Simulation summary

Task: estimate the r2SCAN result for Y5Zn2 in C2/c (remark: the magnetic order is undecided).
Answer: magnetic moment per atom 0.08 Bohr magnetons per atom

Q: What does r2SCAN give for monoclinic zinc zirconium niobium oxide ZnZrNb2O8 in C2/c?
A: The magnetic moment per atom is 0.00 Bohr magnetons per atom.

Task: estimate the r2SCAN result for tetragonal Sc-Mg-Ag compound Sc2Mg2Ag in I4/mmm.
Answer: magnetic moment per atom 0.00 Bohr magnetons per atom

Q: What does r2SCAN give for tetragonal Ca-W-Al compound CaW2Al4 in I4/mmm?
A: The magnetic moment per atom is 0.00 Bohr magnetons per atom.